Computed values

| Crystal | Space group | Case | Theory | Computed band gap [eV] | lab value |
|---|---|---|---|---|---|
| scheelite-type HfSiO4 | I41/a | -2.4% biaxial strain in the (110) plane | HSE12s | 7.0 | unstrained HfSiO4 (amorphous): band gap 6.0 eV |
| PtSeSO8 | Cm | biaxially strained by -0.8% in the (010) plane | HSE06+D3(BJ) | 3.6 | - |
| Zr2N2O | C2/m | - | DFT (r2SCAN) | 2.1 | - |
| rubidium lead zinc fluoride Rb2PbZnF6 | Fm-3m | - | DD-r²SCANH | 7.8 | - |
| ScIn2GaN4 | R3m | - | hybrid DFT (HSE06) | 2.4 | - |
| silver oxide Ag3O | P-31m | - | r²SCAN+SOC | 0.0 | - |
| gold silver indium antimonide Au2Ag8InSb | C2/m | at 5 gigapascals | DFT (r2SCAN) | 0.0 | - |
| NaCdPO4 | I-4 | biaxially strained by +3% in the (100) plane | DD-RSH-CAM | 7.7 | - |
| ZrNI | P4/nmm | - | HSE06+D3(BJ) | 2.7 | - |
| Zr-Pd-In compound ZrPd2In | Fm-3m | - | hybrid DFT (HSE06) | 0.0 | band gap 0 eV (Heusler, a metal, no gap) |
| barium copper oxide BaCu2O4 | I41/a | - | r²SCAN0 | 3.1 | - |
| lithium thallium sulfide LiTlS | P3m1 | shear strain of +2.25% between the [0001] and [1-100] directions | hybrid DFT (HSE06) | 1.9 | - |
| barium titanium palladium oxide Ba2TiPdO6 | Fm-3m | - | TPSSh | 1.6 | - |
| chalcopyrite ZnGeAs2 | - | (110) plane strained biaxially by +3.6%, remaining dimensions unchanged | GW (G0W0@HSE06) | 0.7 | unstrained ZnGeAs2 (chalcopyrite, I-42d): band gap 1.15 eV (300 K) |
| Al2IBr | C2/m | on the lattice of Ga2IBr | HSE06+D3(BJ) | 1.0 | - |
| beta-V2O5 | - | - | DD-r²SCANH | 3.2 | V2O5 (Pmmn): band gap 2.24 eV (single crystal, semiconducting state) |